Computed values

## Mo(110) (clean surface), diethyl sulfide adsorbed, 1.12 nm² cell
r2SCAN+rVV10 results
shortest S–Mo distance between the molecule and the surface (S in the molecule, Mo in the surface): 2.43 Å
sum of the Bader net atomic charges over the adsorbed molecule: -0.20 e